Computed values

## Zr4RuAlC2 in P-6m2, (11-20) surface, 6.5 Å film
r2SCAN results
E_surf: 1.95 J m⁻²

## Hf2BN in Cmcm, (001) surface, 9.5 Å film
r²SCAN+SOC results
DOS within ~0.2 eV of EF: 0.440 states/eV per atom

## Ag2 K1 Rb3 Sb2 in Pm, substitutional tellurium impurity at the antimony site (site 2 of 2), 1 in 8
HISS results
computed largest energy gap near the Fermi level: 1.313 eV
largest local magnetic moment (spin contribution): 0.053 μB

## In3 Mg12 Rh1 in P4/mmm
r2SCAN results
DOS within ~0.4 eV of EF: 0.410 states/eV per atom

## Ti8ZnSb2 in C2/m, (001) surface, 6.4 Å film
HSE06 results
computed energy band gap: 0.00 eV

## Fe5 Mn1 Pd2 Ti8 in I4/mmm
PBEsol results
ΔEf: -0.43 eV/atom

## Ba1 Ca1 Ge1 S4 in P21/m
HSE06 results
unit-cell parameter a: 6.683 Å
b lattice parameter: 6.771 Å
c-axis length: 8.377 Å

## Co2 Cu1 Ni1 in R3m
SevenNet-0 (machine-learned potential) results
bulk elastic modulus: 161 GPa

## Ca1 Mo1 N4 Sr2 in Pmn21, neutral vacancy on the strontium sublattice, 32-atom cell, from the pure elements
r²SCAN+rVV10 results
remark: doubtful: it includes the strain energy of another functional's geometry
E_form: 6.12 eV

## Pt5Ni4Cu in P4/mmm
PBEsol results
ΔEf: -0.09 eV/atom

## PbSn3S4 in Pm
rev-vdW-DF2 results
electron band mass: 0.22 m0

## In3As2Sb in P-3m1, neutral Cu interstitial, 24-atom cell, from the pure elements
PBEsol+D3(BJ) results
remark: doubtful: it includes the strain energy of another functional's geometry
E_form: -0.12 eV

## S3 Se2 Te1 Zn6 in Cm, neutral tellurium on the selenium site (site 1 of 2), 36-atom cell, from the pure elements
PET-MAD-S 1.6 (machine-learned potential) results
E_form: 0.82 eV

## Si4 V1 W1 in P4/mmm, (1 1 0) facet, 9.0 Å film
r2SCAN results
E_surf: 2.33 J m⁻²

## Cu2 O3 Sr1 in Cmmm, substitutional nitrogen impurity at the oxygen site (3-fold site), 1 in 18
AM05 results
remark: doubtful: it includes the strain energy of another functional's geometry
energy of substitution: 3.32 eV

## Mn1 Ni2 in I41/amd, (0 0 1) facet, 10.8 Å film
HSEsol results
remark: doubtful: it includes the strain energy of another functional's geometry
E_surf: 1.66 J m⁻²